Simulation summary

Formula; System; Functional; Remark; Result
bare Cu(111) slab; reaction Ta(NtBu)(NMe2)3 → Ta(NtBu)(NMe2)2* + NMe2* (Ta(NtBu)(NMe2)3 = (tert-butylimido)tris(dimethylamido)tantalum), 1.48 nm² periodic slab model; r2SCAN+rVV10; -; "Bader partial charge on the reacting Cu atom in the transition-state structure 0.16 e; Bader partial charge on the reacting Ta atom in the transition-state structure 2.25 e; Bader partial charge on the reacting N atom in the transition-state structure -1.14 e"
Cu2O(100) with 5.6 bridging OH per nm² (a model of copper's native oxide); "reaction Ru(cymene)(chd) → C16H21Ru* + H* (by C-H scission, and then H2O leaves to the gas, taking the surface's OH with it; Ru(cymene)(chd) = (1,3-cyclohexadiene)(p-cymene)ruthenium), 1.43 nm² cell"; HSE06-D3(BJ)//r2SCAN+rVV10; not checked against measurements; net reaction energy with reactants and products at infinite separation -0.81 eV
a-HfO2 slab with 6.7 surface OH per nm²; "reaction O-[C3H9Si]* + InCp → O-In* + [C3H9Si]C5H5 (InCp = (cyclopentadienyl)indium) at a full inhibitor layer of (dimethylamino)trimethylsilane (bound by SiMe3(NMe2) + H* → SiC3H9* + C2H7N; 2.5 per nm²), supercell area 1.19 nm², p_gas = 10 Pa"; transition-state theory on optB88-vdW//r2SCAN+rVV10; "not checked against measurements; a higher saddle may lie on the way; from a constrained structure, not a true saddle; one patch of a glass that a learned potential made; with estimated vibrations"; log10 of the first-order rate constant for reaction of the adsorbed species, in s⁻¹, at 250 °C -13.6
TiN(100) (clean surface); "reaction [C5H8N]* + Ru(tmm)(CO)3 → [C5H8N]Ru(tmm)(CO)2* + CO (Ru(tmm)(CO)3 = tricarbonyl(trimethylenemethane)ruthenium) at a full inhibitor layer of pentanenitrile (bound by BuCN → C5H8N* + ½ H2; 2.8 per nm²), less one molecule per cell,, supercell area 1.78 nm², p_gas = 10 Pa"; transition-state theory on rev-vdW-DF2//r2SCAN+rVV10; "not checked against measurements; a higher saddle may lie on the way; an unconfirmed saddle; with estimated vibrations"; "Arrhenius activation energy for reaction from the adsorbed state (250 °C) 2.10 eV; log10 of the first-order rate constant for reaction of the adsorbed species, in s⁻¹, at 250 °C -7.2; log10 of the reverse rate constant in s⁻¹ at 250 °C 9.3; log10 of the probability of reaction per gas-surface collision at 250 °C -18.0"
a-SiO2 slab with 4.1 surface OH per nm²; "reaction O-H* + Ir(MeCp)(chd) → O-Ir(chd)* + MeCpH (Ir(MeCp)(chd) = (1,3-cyclohexadiene)(methylcyclopentadienyl)iridium) at a full inhibitor layer of (dimethylamino)trimethylsilane (bound by SiMe3(NMe2) + H* → SiC3H9* + C2H7N; 2.8 per nm²), less one molecule per cell,, supercell area 1.45 nm², p_gas = 10 Pa"; transition-state theory on HSE06-D3(BJ)//r2SCAN+rVV10; "not checked against measurements; one patch of a glass that a learned potential made; the slab has a lower form; with estimated vibrations"; "log10 of the net rate per site in s⁻¹ at 150 °C, ignoring competing reactions -17.5; log10 of the net rate per site in s⁻¹ at 250 °C, ignoring competing reactions -14.3; log10 of the net rate per site in s⁻¹ at 350 °C, ignoring competing reactions -12.2"
bare W(110) slab; "reaction Al(iBu)3 → Al(iBu)2* + iBu* (Al(iBu)3 = triisobutylaluminium) at a full inhibitor layer of butanethiol (bound by BuSH → C4H9S* + ½ H2; 6.1 per nm²), less one molecule per cell,, supercell area 1.48 nm², p_gas = 10 Pa"; transition-state theory on r2SCAN+rVV10; "not checked against measurements; from a constrained structure, not a true saddle; the final products' energy is unknown; the inhibitors move aside, over an unknown barrier; the reference layer relaxed to a lower form; with estimated vibrations"; "log10 of the net rate per site in s⁻¹ at 150 °C, ignoring competing reactions -68.3; log10 of the net rate per site in s⁻¹ at 250 °C, ignoring competing reactions -55.9; log10 of the net rate per site in s⁻¹ at 350 °C, ignoring competing reactions -47.5"
bare Ru(0001) slab; "RuO4 adsorbed on a full inhibitor layer of benzenethiol (bound by PhSH → C6H5S* + ½ H2; 1.9 per nm²), less one molecule per cell,, 1.57 nm² periodic slab model"; r2SCAN+rVV10; -; "d_min(O_molecule–Ru_surface) 1.95 Å; precursor Ru height above the top non-hydrogen atom of the undisturbed layer 0.6 Å; total Bader charge of the adsorbed molecule -1.42 e"
bare Mo(110) slab; "reaction [C6H13S]* + Mo(CO)6 → [C6H13S]Mo(CO)5* + CO at a full inhibitor layer of hexanethiol (bound by HexSH → C6H13S* + ½ H2; 5.9 per nm²), 1.54 nm² periodic slab model"; optB88-vdW//r2SCAN+rVV10; "not checked against measurements; the top may be a constrained point on the way into the layer"; transition-state energy referenced to the reactants at infinite separation 5.67 eV
OH-terminated a-MoO3 (4.1 OH/nm²) as a model for molybdenum native oxide; "MoCl5 adsorbed on a full inhibitor layer of pyridine (bound by pyridine → C5H4N* + H*; 2.0 per nm²), 1.46 nm² periodic slab model"; transition-state theory on rev-vdW-DF2//r2SCAN+rVV10; "not checked against measurements; its electronic state is in doubt; one patch of a glass that a learned potential made; with estimated vibrations"; "Arrhenius Ea for molecular desorption at 400 °C 1.75 eV; decadic logarithm of the molecular desorption rate constant in s⁻¹ at 250 °C 0.0; decadic logarithm of the molecular desorption rate constant in s⁻¹ at 400 °C 3.8; decadic logarithm of the molecular desorption rate constant in s⁻¹ at 550 °C 6.1"